DFT results

Compound  Symmetry  Method  Result
Ca1 Co1 In5  P4/mmm  r2SCAN  ρ × λ (worst axis) 26.7 ×10⁻¹⁶ Ω m²
In2 Y3 Zn1  P-3m1  r2SCAN  Vzz(Zn) 0.17 ×10²¹ V/m²; zinc electric field gradient (EFG) asymmetry parameter 0.00; absolute value of the nuclear quadrupole coupling constant of zinc 0.487 MHz; maximum zinc nuclear quadrupole resonance (NQR) frequency 0.146 MHz
Bi2 Mg1 O6 Ti1  P1  r2SCAN  C45 2.1 GPa; C46 7.1 GPa; C56 4.5 GPa
Ag1 O8 P2 W1  C2/m  r2SCAN+U  Bader partial charge averaged over Ag sites 0.76 e; Bader partial charge averaged over W sites 3.03 e; Bader partial charge averaged over P sites 3.89 e; Bader partial charge averaged over O sites -1.45 e